Calculated properties

PBEsol+U run on Ni2NbPO7 (Cm) (remark: not the ground state) finished: largest local magnetic moment (spin contribution) = 1.771 μ_B
AM05 run on Mg2Mn2SeTe3 (P-4m2) (remark: not the ground state) finished: largest local magnetic moment (spin contribution) = 4.299 μ_B
r2SCAN+rVV10 run on CaI₆MgV (P312), +2% equibiaxial strain in (0001) finished: largest local magnetic moment (spin contribution) = 2.662 μ_B
r2SCAN+rVV10 run on Ag₄Ru (R3̄m), constrained to the RuPt₄ lattice (remark: doubtful) finished: largest local magnetic moment (spin contribution) = 1.238 μ_B
PBEsol run on Br₅NiTl₂ (I4mm) finished: largest local magnetic moment (spin contribution) = 0.643 μ_B
HSE12 run on CaRu2S2O4 (C2) (remark: doubtful) finished: largest local magnetic moment (spin contribution) = 2.021 μ_B
r2SCAN+rVV10 run on BaF₆V (R3̄m) finished: largest local magnetic moment (spin contribution) = 0.838 μ_B
WC run on AgCuF₆ (P312), strained +1.2% in shear between [112̄0] and [11̄00] (remark: doubtful: a missing or small moment may come from starting with too little spin, or none) finished: largest local magnetic moment (spin contribution) = 0.000 μ_B
r2SCAN+rVV10 run on ilmenite NiO₃Ti, -0.5% axial strain in the [0001] direction (remark: not the ground state) finished: largest local magnetic moment (spin contribution) = 1.651 μ_B, E_strain = 0.179 meV per atom, tension-positive uniaxial stress = -1.149 GPa; vs observed: unstrained NiO3Ti (R-3): ordered moment 2.3 μB (for Ni, neutron diffraction)
r²SCAN run on Sr2RuAlO6 (Fm-3m), +1% biaxial strain in the (001) plane (remark: not the ground state) finished: largest local magnetic moment (spin contribution) = 1.706 μ_B, E_strain = 2.401 meV per atom, half-trace of the in-plane stress tensor (compression negative) = 3.298 GPa
MS-B86bl run on F₆OsRb (R3̄m) finished: largest local magnetic moment (spin contribution) = 2.246 μ_B
r²SCAN run on AlMnPb (Pnma) finished: largest local magnetic moment (spin contribution) = 3.766 μ_B